First-principles data

When LiCo2Si (Fm-3m) is calculated with r2SCAN, the ρ(300 K) is 3.6 μΩ-cm.

We ran PBEsol on FeB-type YNi and found that its ρ(300 K) is 35.6 μΩ-cm.